* GaAsSb (Sb fraction 0.9375)/In0.1875Al0.8125As0.9375Sb0.0625 heterojunction, (001) orientation, at the in-plane lattice constant of AlAs0.375Sb0.625: HSE06+SOC electron barrier from the first layer into the second 0.00227 eV, hole barrier from the first layer into the second 0.878 eV, theoretical first layer's gap 0.638 eV, theoretical second layer's gap 1.52 eV
* Ge/SiGe (Ge fraction 0.25) heterojunction, (001) orientation, at the in-plane lattice constant of Si0.625Ge0.375: HSE06+SOC electron barrier from the first layer into the second -0.429 eV, hole barrier from the first layer into the second 0.727 eV, theoretical first layer's gap 0.649 eV, theoretical second layer's gap 0.946 eV
* InGaAs (In fraction 0.625)/Al0.5Ga0.5As0.6875Sb0.3125 heterojunction, (001) orientation, at the in-plane lattice constant of In0.125Al0.875As: HSE06+SOC electron barrier from the first layer into the second 0.915 eV, hole barrier from the first layer into the second -0.0194 eV, theoretical first layer's gap 0.583 eV, theoretical second layer's gap 1.48 eV
* SiGe (Ge fraction 0.90625)/SiGe (Ge fraction 0.5625) heterojunction, (001) orientation, at the in-plane lattice constant of Si0.375Ge0.625: HSE06+SOC electron barrier from the first layer into the second -0.213 eV, hole barrier from the first layer into the second 0.340 eV, theoretical first layer's gap 0.802 eV, theoretical second layer's gap 0.929 eV
* GaN/In0.375Ga0.625N on In0.25Ga0.75N(0001): HSE06+SOC electron barrier from the first layer into the second -0.748 eV, theoretical first layer's gap 2.83 eV, theoretical second layer's gap 1.89 eV
* In0.25Ga0.75N/In0.0625Al0.9375N on In0.08Ga0.92N(0001): HSE06+SOC electron barrier from the first layer into the second 1.60 eV, theoretical first layer's gap 2.30 eV, theoretical second layer's gap 4.55 eV
* Hg0.625Zn0.375S0.8125Te0.1875/Zn0.0625Cd0.625Mg0.3125S heterojunction, (001) orientation, at the in-plane lattice constant of Zn0.0625Cd0.9375S: HSE06+SOC electron barrier from the first layer into the second 0.870 eV, hole barrier from the first layer into the second 0.968 eV, theoretical first layer's gap 0.883 eV, theoretical second layer's gap 2.72 eV
* AlGaN (Al fraction 0.625)/AlGaN (Al fraction 0.75) heterojunction, (0001) orientation, at the in-plane lattice constant of Al0.625Ga0.375N: HSE06+SOC electron barrier from the first layer into the second 0.188 eV, theoretical first layer's gap 4.61 eV, theoretical second layer's gap 4.86 eV
* In0.625Ga0.375As0.6875P0.3125/In0.9375Ga0.0625As0.1875P0.8125 on InP(001): HSE06+SOC electron barrier from the first layer into the second 0.149 eV, hole barrier from the first layer into the second 0.233 eV, theoretical first layer's gap 0.810 eV, theoretical second layer's gap 1.19 eV
* In0.6875Ga0.3125As/Al0.9375Ga0.0625As0.375Sb0.625 on In0.75Al0.25As(001): HSE06+SOC electron barrier from the first layer into the second 1.11 eV, hole barrier from the first layer into the second -0.0474 eV, theoretical first layer's gap 0.405 eV, theoretical second layer's gap 1.47 eV
* GaN/AlGaN (Al fraction 0.9375) heterojunction, (0001) orientation, at the in-plane lattice constant of GaN: HSE06+SOC electron barrier from the first layer into the second 1.22 eV, theoretical first layer's gap 3.22 eV, theoretical second layer's gap 4.93 eV
* Ge/Si0.46875Ge0.53125 on Si0.5Ge0.5(001): HSE06+SOC electron barrier from the first layer into the second -0.204 eV, hole barrier from the first layer into the second 0.488 eV, theoretical first layer's gap 0.681 eV, theoretical second layer's gap 0.965 eV
* AgNbO3/CaSnO3 heterojunction, (001) orientation, at the in-plane lattice constant of GdScO3: a dielectric-dependent hybrid+SOC (remark: this method failed a lab check: barrier for electrons) electron barrier from the first layer into the second 1.15 eV
* SiGe (Ge fraction 0.90625)/SiGe (Ge fraction 0.6875) heterojunction, (110) orientation, at the in-plane lattice constant of Si0.75Ge0.25: HSE06+SOC electron barrier from the first layer into the second -0.0470 eV, hole barrier from the first layer into the second 0.236 eV, theoretical first layer's gap 0.513 eV, theoretical second layer's gap 0.702 eV
* InGaAs (In fraction 0.5625)/AlAsSb (Sb fraction 0.25) heterojunction, (001) orientation, at the in-plane lattice constant of InP: HSE06+SOC electron barrier from the first layer into the second 0.712 eV, hole barrier from the first layer into the second 0.187 eV, theoretical first layer's gap 0.601 eV, theoretical second layer's gap 1.50 eV
* InAs/AlSb heterojunction, (001) orientation, at the in-plane lattice constant of AlAs0.25Sb0.75: HSE06+SOC electron barrier from the first layer into the second 1.29 eV, hole barrier from the first layer into the second -0.250 eV, theoretical first layer's gap 0.307 eV, theoretical second layer's gap 1.34 eV [measured: the interface of AlSb with InAs: conduction band offset = 1.35 eV (in size), valence band offset = 0.18 eV (AlSb's edge is the higher, (001) face)]
* GaAs/Ge heterojunction, (110) orientation, at the in-plane lattice constant of GaAs: HSE06+SOC (remark: this method failed a lab check: barrier for electrons) electron barrier from the first layer into the second -0.0105 eV [measured: the interface of Ge with GaAs: conduction band offset = 0.27 eV (GaAs's edge is the higher)]
* In0.5Ga0.5As0.9375P0.0625/AlGaAs (Al fraction 0.5) heterojunction, (001) orientation, at the in-plane lattice constant of GaAs: HSE06+SOC electron barrier from the first layer into the second 0.705 eV, hole barrier from the first layer into the second 0.418 eV, theoretical first layer's gap 0.833 eV, theoretical second layer's gap 1.96 eV
* Si0.65625Ge0.34375/Si0.375Ge0.625 on Si0.25Ge0.75(001): HSE06+SOC electron barrier from the first layer into the second 0.268 eV, hole barrier from the first layer into the second -0.152 eV, theoretical first layer's gap 0.754 eV, theoretical second layer's gap 0.869 eV
* In0.5Al0.0625Ga0.4375As/GaAsSb (Sb fraction 0.5625) heterojunction, (001) orientation, at the in-plane lattice constant of InP: HSE06+SOC electron barrier from the first layer into the second 0.424 eV, hole barrier from the first layer into the second -0.473 eV, theoretical first layer's gap 0.742 eV, theoretical second layer's gap 0.693 eV
* In0.3125Ga0.6875As0.375Sb0.625/AlAsSb (Sb fraction 0.875) heterojunction, (001) orientation, at the in-plane lattice constant of InAs: HSE06+SOC electron barrier from the first layer into the second 0.824 eV, hole barrier from the first layer into the second 0.364 eV, theoretical first layer's gap 0.308 eV, theoretical second layer's gap 1.50 eV
* In0.375Ga0.625As0.0625Sb0.9375/In0.375Al0.625As0.625Sb0.375 on In0.125Al0.875Sb(001): HSE06+SOC electron barrier from the first layer into the second 0.222 eV, hole barrier from the first layer into the second 0.472 eV, theoretical first layer's gap 0.246 eV, theoretical second layer's gap 0.940 eV
* InAs0.5625P0.4375/In0.75Al0.25As0.5P0.5 on InP(001): HSE06+SOC electron barrier from the first layer into the second 0.366 eV, hole barrier from the first layer into the second 0.245 eV, theoretical first layer's gap 0.767 eV, theoretical second layer's gap 1.38 eV
* PbTiO3/NaTa0.5Sb0.5O3 heterojunction, (001) orientation, at the in-plane lattice constant of LaAl0.5Ga0.5O3: a dielectric-dependent hybrid+SOC (remark: this method failed a lab check: barrier for electrons) electron barrier from the first layer into the second 1.24 eV
* In0.1875Ga0.8125As0.6875Sb0.3125/Al0.5Ga0.5As0.4375Sb0.5625 on InP(001): HSE06+SOC electron barrier from the first layer into the second 0.763 eV, hole barrier from the first layer into the second 0.0552 eV, theoretical first layer's gap 0.569 eV, theoretical second layer's gap 1.39 eV
* In0.5Al0.1875Ga0.3125As/GaAs0.0625Sb0.9375 on InP(001): HSE06+SOC electron barrier from the first layer into the second 0.649 eV, hole barrier from the first layer into the second -0.891 eV, theoretical first layer's gap 0.931 eV, theoretical second layer's gap 0.688 eV
* ZnCdSe (Zn fraction 0.4375)/ZnMgTe (Zn fraction 0.25) heterojunction, (001) orientation, at the in-plane lattice constant of GaSb: HSE06+SOC electron barrier from the first layer into the second 1.45 eV, hole barrier from the first layer into the second -0.270 eV, theoretical first layer's gap 1.51 eV, theoretical second layer's gap 2.69 eV
* In0.0625Ga0.9375As0.6875P0.3125/In0.5Ga0.5As0.125P0.875 heterojunction, (001) orientation, at the in-plane lattice constant of GaAs: HSE06+SOC electron barrier from the first layer into the second 0.0363 eV, hole barrier from the first layer into the second 0.272 eV, theoretical first layer's gap 1.47 eV, theoretical second layer's gap 1.78 eV
* AlSb/In0.25Al0.75As0.25Sb0.75 heterojunction, (001) orientation, at the in-plane lattice constant of In0.1875Al0.8125Sb: HSE06+SOC electron barrier from the first layer into the second -0.121 eV, hole barrier from the first layer into the second -0.0406 eV, theoretical first layer's gap 1.42 eV, theoretical second layer's gap 1.26 eV
* InGaAs (In fraction 0.8125)/AlGaSb (Al fraction 0.1875) heterojunction, (001) orientation, at the in-plane lattice constant of InAs: HSE06+SOC electron barrier from the first layer into the second 1.01 eV, hole barrier from the first layer into the second -0.465 eV, theoretical first layer's gap 0.262 eV, theoretical second layer's gap 0.810 eV
* PbGeO3/NaSbO3 heterojunction, (001) orientation, at the in-plane lattice constant of LaAl0.5Ga0.5O3: a dielectric-dependent hybrid+SOC (remark: this method failed a lab check: barrier for electrons) electron barrier from the first layer into the second 1.14 eV
* InGaAs (In fraction 0.5625)/In0.4375Al0.1875Ga0.375As heterojunction, (001) orientation, at the in-plane lattice constant of InP: HSE06+SOC electron barrier from the first layer into the second 0.224 eV, hole barrier from the first layer into the second 0.0930 eV, theoretical first layer's gap 0.601 eV, theoretical second layer's gap 0.918 eV